Computed values

α-cristobalite SiO<sub>2</sub>(101) surface with 4.9 single silanol groups per nm², band of the antisymmetric Mo-Cl stretch of Cl bonded to Mo (one mode per cell) at the reacting site before the step O-MoCl4* + H2S → O-MoCl3(SH)* + HCl (earlier: MoCl5 binds at O-H and loses Cl as HCl), 1.6 nm² cell by r2SCAN+rVV10 → mean length of the bonds involved in the stretch 2.246 Å, Cartesian interatomic force constant along the bond 14.7 eV/Å²